DFT results

IGZO [R3m], germanium-for-zinc substitution, ordered model, q = +2, n_def = 1×10²⁰ cm⁻³, without phonon-carrier scattering
functional: HSE06 (partly with r2SCAN force constants) + T-matrix and Boltzmann transport
remark: the same calculation in r2SCAN missed its lab check on dopants that give free carriers; the real, disordered material conducts heat much less well
mean inverse phonon lifetime at 1.5 THz from the defect mass difference alone: 0.0067 ns⁻¹
mean inverse phonon lifetime at 4 THz from the defect mass difference alone: 1.9 ns⁻¹